Formula, Symmetry, Method, Result
monoclinic ZnFe3O(PO4)3, P21/m, r2SCAN+U, μ0M 0.25 T
tetragonal Ni5Pt4, I4/mmm, r2SCAN meta-GGA, μ0M 0.59 T; spin polarization at EF -75 %
Ni21B6Sb2, Fm-3m, r2SCAN meta-GGA, μ0M 0.059 T; spin polarization at EF -24 %
TaV2Se6, C2/m, r2SCAN+rVV10, μ0M 0.17 T; spin polarization at EF 50 %
Ce2SeBr2, R-3m, r2SCAN+rVV10, μ0M 0.18 T; spin polarization at EF 57 %
cubic Rh2HfGa, Fm-3m, r2SCAN meta-GGA, μ0M 0.078 T; spin polarization at EF 19 %
monoclinic Rb3GdI6, C2, r2SCAN+rVV10, μ0M 0.16 T
YbCo3P2, Pmmn, r2SCAN meta-GGA, μ0M 0.10 T; spin polarization at EF 38 %